Computed values

* gaseous pyrrole: CCSD(T)//ωB97X-D3(BJ) VIE 8.41 eV, adiabatic ionisation energy 8.18 eV
* gaseous CuF(NH2), name: amidofluorocopper: B2GP-PLYP-D3(BJ)//ωB97X-D3(BJ) (remark: not checked against measurements) VIE 9.82 eV
* gaseous Rh(NH2), name: amidorhodium: CCSD(T)//ωB97X-D3(BJ) (remark: not checked against measurements) VIE 7.50 eV, adiabatic ionisation energy 7.52 eV, EA_vert 0.79 eV, electron affinity E(optimized neutral) − E(optimized anion) 0.92 eV
* gaseous ZrHCl2, name: dichlorohydridozirconium: B2GP-PLYP-D3(BJ)//ωB97X-D3(BJ) (remark: not checked against measurements) VIE 8.00 eV, adiabatic ionisation energy 7.63 eV, EA_vert 1.04 eV
* gaseous Nb(NH2)5, name: pentaamidoniobium: ωB97M-V//ωB97X-D3(BJ) (remark: not checked against measurements) VIE 8.55 eV, adiabatic ionisation energy 7.53 eV, electron affinity E(optimized neutral) − E(optimized anion) 0.74 eV, E(neutral) − E(anion) at the anion's equilibrium geometry 1.25 eV
* gaseous Cu(OEt), name: ethoxocopper: CCSD(T)//ωB97X-D3(BJ) (remark: not checked against measurements) VIE 8.50 eV, adiabatic ionisation energy 8.34 eV, EA_vert 0.98 eV, electron affinity E(optimized neutral) − E(optimized anion) 1.04 eV, E(neutral) − E(anion) at the anion's equilibrium geometry 1.18 eV
* gaseous In(allyl)Me, name: (allyl)(methyl)indium: B2GP-PLYP-D3(BJ)//ωB97X-D3(BJ) (remark: not checked against measurements) VIE 6.64 eV, adiabatic ionisation energy 5.86 eV, EA_vert 1.12 eV
* gaseous ReH2, name: rhenium dihydride: r2SCAN-D4//ωB97X-D3(BJ) (remark: not checked against measurements; a ground state's spin is unsure) VIE 8.75 eV, adiabatic ionisation energy 7.51 eV, EA_vert 1.13 eV, electron affinity E(optimized neutral) − E(optimized anion) 1.16 eV
* gaseous Mn(OAc), name: (acetato)manganese: r2SCAN-D4//ωB97X-D3(BJ) (remark: not checked against measurements) VIE 7.38 eV, adiabatic ionisation energy 7.12 eV, EA_vert 0.55 eV, electron affinity E(optimized neutral) − E(optimized anion) 0.52 eV, E(neutral) − E(anion) at the anion's equilibrium geometry 0.95 eV
* gaseous B(SH), name: (sulfanyl)boron: B2GP-PLYP-D3(BJ)//ωB97X-D3(BJ) (remark: not checked against measurements) VIE 9.11 eV, adiabatic ionisation energy 8.96 eV, EA_vert 0.15 eV, electron affinity E(optimized neutral) − E(optimized anion) 0.46 eV, E(neutral) − E(anion) at the anion's equilibrium geometry 0.58 eV
* gaseous GeO(OH)2, name: dihydroxooxogermanium: B2GP-PLYP-D3(BJ)//ωB97X-D3(BJ) (remark: not checked against measurements) VIE 10.75 eV, adiabatic ionisation energy 10.30 eV, EA_vert 0.33 eV, electron affinity E(optimized neutral) − E(optimized anion) 1.39 eV, E(neutral) − E(anion) at the anion's equilibrium geometry 2.67 eV
* gaseous PtBr(CO)2, name: bromodicarbonylplatinum: CCSD(T)//ωB97X-D3(BJ) (remark: not checked against measurements) VIE 8.50 eV, adiabatic ionisation energy 8.30 eV, EA_vert 2.43 eV, electron affinity E(optimized neutral) − E(optimized anion) 3.22 eV, E(neutral) − E(anion) at the anion's equilibrium geometry 3.94 eV
* gaseous Rh(MeCp)(C4H6), name: (butadiene)(methylcyclopentadienyl)rhodium: r2SCAN-D4//ωB97X-D3(BJ) (remark: not checked against measurements) VIE 7.02 eV, adiabatic ionisation energy 6.56 eV
* gaseous SnCl(OEt), name: chloro(ethoxo)tin: PBE0-D3(BJ)//ωB97X-D3(BJ) (remark: not checked against measurements) VIE 9.60 eV, adiabatic ionisation energy 9.04 eV, EA_vert 0.85 eV, electron affinity E(optimized neutral) − E(optimized anion) 1.10 eV, E(neutral) − E(anion) at the anion's equilibrium geometry 1.26 eV
* gaseous SeI4, name: selenium tetraiodide: PBE0-D3(BJ)//ωB97X-D3(BJ) (remark: not checked against measurements) VIE 8.29 eV, adiabatic IP (cation undergoes rearrangement) 7.56 eV, AEA (anion rearranges) 3.81 eV
* gaseous GaF3(thf), name: trifluoro(tetrahydrofuran)gallium: PBE0-D3(BJ)//ωB97X-D3(BJ) (remark: not checked against measurements) VIE 11.42 eV, adiabatic ionisation energy (cation relaxes to weakly associated fragments) 10.09 eV, adiabatic electron affinity EA_ad (anion fragments into a weakly bound complex) 0.87 eV, anion VDE (anion is a weakly bound complex of fragments) 3.62 eV